DFT results

[PET-MAD, by classical dynamics] lutetium osmium gallium silicide (Lu₆Os₆Ga₁₆Si) (#225), temperature: 1200: average coefficient of linear thermal expansion between 300 K and 1200 K from MD simulations using a universal machine-learning potential = 13.1 ppm/K
[PET-MAD, by classical dynamics] Zr₃O₃N₂ (#2), temperature: 1200: average coefficient of linear thermal expansion between 300 K and 1200 K from MD simulations using a universal machine-learning potential = 6.8 ppm/K